DFT results

At the r²SCANh level, TlGaO3 in P63/mmc shows a ΔE$_f$ of -1.40 eV atom⁻¹.
According to r2SCAN, Zr$_3$O in Cmmm has a ΔE$_f$ of -1.52 eV atom⁻¹.
At the r2SCAN level, GaMo$_3$O$_6$ in P1 shows a ΔE$_f$ of -1.69 eV atom⁻¹.
According to r²SCAN+rVV10, Bi3GaSe6 in C2 has a ΔE$_f$ of -0.45 eV atom⁻¹.
At the r²SCAN+rVV10 level, GeTeS in P-4 shows a ΔE$_f$ of -0.19 eV atom⁻¹.
At the r²SCAN+U level, NiPd$_2$O$_3$ in Ama2 shows a ΔE$_f$ of -0.81 eV atom⁻¹.
According to rev-vdW-DF2, Ta$_2$S$_5$ in C2/m has a ΔE$_f$ of -0.94 eV atom⁻¹.
At the r²SCAN+rVV10 level, defect chalcopyrite mercury selenogallate in I-4 shows a ΔE$_f$ of -0.60 eV atom⁻¹.